Computed values

Crystal & Space group & Case & Theory & Remark & Result \\
\hline
(10-10)-oriented Zr6PdSe2 surface & P-62m, No. 189 & film 12.9 angstroms in thickness & HSE06 & - & density of states within about 0.2 eV of the Fermi energy 0.687 states/eV per atom \\
Ag5Al2 & R-3m & (10-11) surface, 10.0 Å film & r²SCAN & doubtful: the cells may differ in a second way, such as a distortion that only some of them made, so their differences needn't come from the stated change & density of states within about 0.2 eV of the Fermi energy 0.314 states/eV per atom \\
(110)-oriented Pd2B surface & Pnnm, No. 58 & film 13.8 angstroms in thickness & MGGAC & - & density of states within about 0.2 eV of the Fermi energy 0.281 states/eV per atom \\
(11-20)-oriented Au3In3Sb surface & R-3, No. 148 & film 8.3 angstroms in thickness & GGA-PBEsol & doubtful & density of states within about 0.2 eV of the Fermi energy 0.372 states/eV per atom \\
(11-20)-oriented InAu2Sb surface & R-3m, No. 166 & film 4.2 angstroms in thickness & r²SCAN & doubtful & density of states within about 0.2 eV of the Fermi energy 0.256 states/eV per atom \\
(101)-oriented VWSn surface & I4/mmm, No. 139 & film 9.4 angstroms in thickness & GGA-PBEsol & - & density of states within about 0.2 eV of the Fermi energy 0.954 states/eV per atom \\
(110)-oriented Sc3Ru2Co surface & P4/mmm, No. 123 & film 8.9 angstroms in thickness & HSE06 & - & density of states within about 0.2 eV of the Fermi energy 0.610 states/eV per atom \\
(100)-oriented La3Al2Sn2 surface & Immm, No. 71 & film 6.6 angstroms in thickness & HSE06 & - & density of states within about 0.2 eV of the Fermi energy 0.727 states/eV per atom \\
ErAu4 & I4/m, No. 87 & - & HSE06 & doubtful: the run may have ended in a false, metastable or unconverged electronic or spin state & density of states within about 0.2 eV of the Fermi energy 1.108 states/eV per atom; spin polarization near the Fermi level -76.35 %; largest atomic spin magnetic moment 2.543 μB \\
(010)-oriented PtPdIn surface & C2/m, No. 12 & film 8.2 angstroms in thickness & r2SCAN+SOC & - & density of states within about 0.2 eV of the Fermi energy 0.455 states/eV per atom \\
SrRhCoSi2 & I-4m2, No. 119 & - & HSE06 & - & density of states within about 0.2 eV of the Fermi energy 0.215 states/eV per atom \\
TaPt5 & - & (110)-oriented film, slab thickness ca. 14 Å, Miller indices {311} in the underlying cubic lattice, Pd substitution at the outermost Pt positions & GGA-PBEsol & - & density of states within about 0.2 eV of the Fermi energy 0.624 states/eV per atom \\
Y2PdCuAl4 & Amm2, No. 38 & - & GGA-PBEsol & - & density of states within about 0.2 eV of the Fermi energy 0.303 states/eV per atom; Voigt–Reuss–Hill shear modulus 59.69 GPa; E_Hill 148.8 GPa; VRH Poisson's ratio 0.246; polycrystalline P-wave velocity 5.829 km/s; polycrystalline shear wave velocity 3.381 km/s \\
(100)-oriented ErOs2Si2 surface & I4/mmm, No. 139 & film 6.2 angstroms in thickness & r²SCAN & - & density of states within about 0.2 eV of the Fermi energy 1.274 states/eV per atom; spin polarization near the Fermi level -46.72 %; largest atomic spin magnetic moment 2.893 μB \\
HfZrCu3 & Cmcm, No. 63 & - & LDA+SOC & - & density of states within about 0.2 eV of the Fermi energy 0.714 states/eV per atom \\
Mg3Ir2RhIn3 & P-62m, No. 189 & - & LDA & - & density of states within about 0.2 eV of the Fermi energy 0.403 states/eV per atom \\
NiAgIn2 & Imm2, No. 44 & - & r²SCAN & - & density of states within about 0.2 eV of the Fermi energy 0.427 states/eV per atom; average electron speed at the Fermi level 7.485 10⁵ m/s \\
HfPtGe & P-62m & - & r²SCAN & - & density of states within about 0.2 eV of the Fermi energy 0.335 states/eV per atom \\
(110)-oriented YScPt2 surface & Fm-3m, No. 225 & film 9.5 angstroms in thickness & optB88-vdW & - & density of states within about 0.2 eV of the Fermi energy 0.628 states/eV per atom \\
SrAu2P & I-4m2 & - & GGA-PBEsol & - & density of states within about 0.2 eV of the Fermi energy 0.476 states/eV per atom; average electron speed at the Fermi level 4.052 10⁵ m/s \\
(10-10)-oriented Zr2V3Pt surface & P6_3/mmc, No. 194 & film 8.8 angstroms in thickness & r²SCAN & - & density of states within about 0.2 eV of the Fermi energy 1.167 states/eV per atom \\
ThPo2Br2 & C2/m, No. 12 & - & GGA-PBEsol & - & density of states within about 0.2 eV of the Fermi energy 0.204 states/eV per atom; Voigt–Reuss–Hill shear modulus 12.25 GPa; E_Hill 31.64 GPa; VRH Poisson's ratio 0.291; polycrystalline P-wave velocity 2.323 km/s; polycrystalline shear wave velocity 1.260 km/s \\
(010)-oriented Sc3CoAg2 surface & Cmmm, No. 65 & film 6.8 angstroms in thickness & HSE12s & doubtful & density of states within about 0.2 eV of the Fermi energy 0.598 states/eV per atom \\
(100)-oriented Ti6RhCu surface & I4/mmm, No. 139 & film 6.4 angstroms in thickness & HISS & - & density of states within about 0.2 eV of the Fermi energy 0.490 states/eV per atom \\